DFT results

FeTiTe in F-43m | HSE06 | calculated least direct gap 2.64 eV
BaWO3F2 in P21, gap: HSE06, wavelength: 355, thickness: 500 | r2SCAN | calculated Kane energy of the transition across the least direct gap 0.29 eV
Co3RuB5 in Cm | r2SCAN | calculated band gap 0.0 eV
inverse spinel Mg2SnO4 in #74 | HSE06 | calculated least direct gap 4.48 eV
Cd2AsP in #19 | r2SCAN | energy of formation -0.1 eV/atom
In2SnTe3 in #164 | r2SCAN+rVV10 | calculated band gap 0.0 eV
CuGe2P3 in #9 | r2SCAN+rVV10 | net moment 0.0 μB/atom
Ca2ScIn2GaO8 in #11 | HSE06 | net moment 0.0 μB/atom
AcCdPO in #166 | r2SCAN | shear modulus 38 GPa | Young's modulus 99 GPa
BeGaAlO4 in Pnma | r2SCAN | volume 9 Å³/atom
YSi2 in #65 | r2SCAN | net moment 0.0 μB/atom
DyNi2B2C in #139 | r2SCAN | shear modulus 82 GPa | Young's modulus 216 GPa
Ba2YGaO5 in #14, temperature: 300 | Boltzmann equation in the hybrid HSE06 | mean lattice thermal conductivity at 300 K by the Boltzmann equation in HSE06 1.84 W/(m K) | lattice thermal conductivity in its worst direction at 300 K by the Boltzmann equation in HSE06 1.61 W/(m K) | ratio of the best direction's lattice thermal conductivity to the worst's at 300 K by the Boltzmann equation in HSE06 1.30 | mean width of the phonons, as a share of their frequency, in HSE06 at 300 K 3.9 % | share of the lattice thermal conductivity that is tunnelling between modes at 300 K by the Boltzmann equation in HSE06 24.88 %
Pb(CN)I in #156 | HSE06 | calculated least direct gap 3.43 eV
PbTiO3 in #36, temperature: 300 | Boltzmann equation in r2SCAN | mean lattice thermal conductivity at 300 K by the Boltzmann equation in r2SCAN 3.16 W/(m K) | lattice thermal conductivity in r2SCAN at 300 K in the worst direction 1.72 W/(m K) | ratio of the lattice thermal conductivity in r2SCAN at 300 K in the best direction to that in the worst 3.5 | mean width of the phonons, as a share of their frequency, in r2SCAN at 300 K 3.9 % | share of the lattice thermal conductivity that is tunnelling between modes at 300 K by the Boltzmann equation in r2SCAN 10.30 %; vs observed: PbTiO3 (P4mm): thermal conductivity 2 W/(m K) (single crystal)
HgAl2Te4 in I-4, (100) surface | r2SCAN | surface energy 0.4 J/m2